When antisite selenium on the tungsten sublattice (Se_W) in trigonal tungsten sulfoselenide (WSeS) in P3̄m1 is calculated with r²SCAN+rVV10 with HSE06 band edges, the zero-phonon line (ZPL) for hole capture at q = -1 is 0.72 eV, the reorganisation energy λ for hole capture by a centre of charge -1 is 0.04 eV, the PL peak position for radiative hole capture by the -1 charge state is 0.68 eV and the PL band width W(300 K) for hole capture by the -1 state is 0.10 eV. When interstitial H in RbCu2VS4 in Ama2 is calculated with r²SCAN with HSE06 band edges, the ZPL energy for electron capture by the +1 charge state is 1.18 eV, the structural relaxation energy after a defect of charge +1 captures an electron is 0.26 eV, the average vibrational quantum for electron capture by a centre of charge +1 is 85 meV, the classical barrier for electron capture by multiphonon emission at a center of charge +1 is 0.84 eV, the emission maximum assuming radiative electron capture by a center of charge +1 is 0.93 eV and the photoluminescence linewidth at 300 K for recombination of a conduction-band electron with the defect in charge state +1 is 0.36 eV. When interstitial Se in In2TeSe2 in I41md is calculated with r²SCAN+rVV10 with HSE06 band edges (remark: further charges may be stable), the zero-phonon line (ZPL) for hole capture at q = -2 is 1.92 eV, the reorganisation energy λ for hole capture by a centre of charge -2 is 0.37 eV, the avg. phonon energy (h⁺ capture at q = -2) is 13 meV, the lower-bound Huang-Rhys factor for capture of a hole by the defect with charge -2 is 27.7, the classical nonradiative hole-trapping barrier (defect charge -2 before capture) is 1.64 eV and the PL peak position for radiative hole capture by the -2 charge state is 1.55 eV. We ran r²SCAN with HSE06 band edges on titanium replacing niobium (Ti_Nb) in rhombohedral NbLi₇O₆ in R3 (remark: The perfect crystal gains by a distortion that a defect or a carrier set off in another calculation, so it is probably unstable at 0 K, and these numbers are for the undistorted form) and found that its ZPL energy for electron capture by the 0 charge state is 3.63 eV, its structural relaxation energy after a defect of charge 0 captures an electron is 1.31 eV, its average vibrational quantum for electron capture by a centre of charge 0 is 68 meV, its lower bound on the Huang–Rhys factor S for electron capture in charge state 0 is 19.2, its classical barrier for electron capture by multiphonon emission at a center of charge 0 is 1.02 eV and its emission maximum assuming radiative electron capture by a center of charge 0 is 2.31 eV. When O on N's site in BeGeN2 in Pna21 (site 4a at 0.07 0.12 0.37) is calculated with r²SCAN with HSE06 band edges, the zero-phonon line (ZPL) for hole capture at q = -1 is 3.31 eV, the reorganisation energy λ for hole capture by a centre of charge -1 is 1.31 eV, the avg. phonon energy (h⁺ capture at q = -1) is 57 meV, the lower-bound Huang-Rhys factor for capture of a hole by the defect with charge -1 is 22.8, the classical nonradiative hole-trapping barrier (defect charge -1 before capture) is 0.77 eV and the PL peak position for radiative hole capture by the -1 charge state is 2.01 eV. When H vacancy in In(SeO3)(OH) in P-1 (site 2i at 0.16 0.24 0.39) is calculated with r²SCAN with HSE06 band edges, the ZPL energy for electron capture by the 0 charge state is 3.17 eV, the structural relaxation energy after a defect of charge 0 captures an electron is 1.33 eV, the average vibrational quantum for electron capture by a centre of charge 0 is 50 meV, the lower bound on the Huang–Rhys factor S for electron capture in charge state 0 is 26.7, the classical barrier for electron capture by multiphonon emission at a center of charge 0 is 0.64 eV and the emission maximum assuming radiative electron capture by a center of charge 0 is 1.84 eV. We ran r²SCAN with HSE06 band edges on hydrogen at an interstitial site (Hᵢ) in monoclinic Bi₁₄O₃₆Se₅ in C2 and found that its ZPL energy for electron capture by the 0 charge state is 2.15 eV, its structural relaxation energy after a defect of charge 0 captures an electron is 1.38 eV, its average vibrational quantum for electron capture by a centre of charge 0 is 54 meV, its lower bound on the Huang–Rhys factor S for electron capture in charge state 0 is 25.4, its classical barrier for electron capture by multiphonon emission at a center of charge 0 is 0.11 eV and its emission maximum assuming radiative electron capture by a center of charge 0 is 0.77 eV. We ran r²SCAN with HSE06 band edges on molybdenum replacing silicon (Mo_Si) in sinoite (disilicon dinitride oxide) (remark: further charges may be stable) and found that its ZPL energy for electron capture by the +1 charge state is 4.08 eV, its structural relaxation energy after a defect of charge +1 captures an electron is 0.81 eV, its average vibrational quantum for electron capture by a centre of charge +1 is 104 meV, its lower bound on the Huang–Rhys factor S for electron capture in charge state +1 is 7.8, its classical barrier for electron capture by multiphonon emission at a center of charge +1 is 3.27 eV and its emission maximum assuming radiative electron capture by a center of charge +1 is 3.26 eV. We ran r²SCAN with HSE06 band edges on an oxygen vacancy (V_O) in rhombohedral Na₈Si₇O₁₈ in R3̄m (site 18h at 0.08 0.92 0.09) (remark: The perfect crystal gains by a distortion that a defect or a carrier set off in another calculation, so it is probably unstable at 0 K, and these numbers are for the undistorted form) and found that its zero-phonon line (ZPL) for hole capture at q = 0 is 3.42 eV, its reorganisation energy λ for hole capture by a centre of charge 0 is 1.75 eV, its avg. phonon energy (h⁺ capture at q = 0) is 74 meV, its lower-bound Huang-Rhys factor for capture of a hole by the defect with charge 0 is 23.6, its classical nonradiative hole-trapping barrier (defect charge 0 before capture) is 0.40 eV and its PL peak position for radiative hole capture by the 0 charge state is 1.67 eV. When bromine replacing selenium (Br_Se) in tetragonal CuSrSeF in P4/nmm is calculated with r²SCAN with HSE06 band edges, the zero-phonon line (ZPL) for hole capture at q = -1 is 1.68 eV, the reorganisation energy λ for hole capture by a centre of charge -1 is 0.55 eV, the avg. phonon energy (h⁺ capture at q = -1) is 19 meV, the lower-bound Huang-Rhys factor for capture of a hole by the defect with charge -1 is 29.2, the classical nonradiative hole-trapping barrier (defect charge -1 before capture) is 0.57 eV and the PL peak position for radiative hole capture by the -1 charge state is 1.12 eV. We ran r²SCAN with HSE06 band edges on manganese replacing copper (Mn_Cu) in chalcopyrite copper aluminum disulfide in I4̄2d and found that its zero-phonon line (ZPL) for hole capture at q = 0 is 2.52 eV, its reorganisation energy λ for hole capture by a centre of charge 0 is 0.17 eV, its PL peak position for radiative hole capture by the 0 charge state is 2.35 eV and its PL band width W(300 K) for hole capture by the 0 state is 0.22 eV. When a bismuth vacancy (V_Bi) in triclinic W₂CuBiO₈ in P1̄ is calculated with r²SCAN with HSE06 band edges (remark: further charges may be stable), the ZPL energy for electron capture by the -2 charge state is 1.76 eV, the structural relaxation energy after a defect of charge -2 captures an electron is 0.48 eV, the average vibrational quantum for electron capture by a centre of charge -2 is 54 meV, the lower bound on the Huang–Rhys factor S for electron capture in charge state -2 is 8.9, the classical barrier for electron capture by multiphonon emission at a center of charge -2 is 0.85 eV and the emission maximum assuming radiative electron capture by a center of charge -2 is 1.28 eV.